- tetragonal Ti2CuAl8 in P4/mmm, No. 123: r2SCAN D(E) averaged from about 0.4 eV below to about 0.4 eV above E_F 0.463 states/eV per atom
- trigonal CaAu2AgZn2 in P-3m1, No. 164, -3% (0001) biaxial strain: HSE06 theoretical bandgap 0.00 eV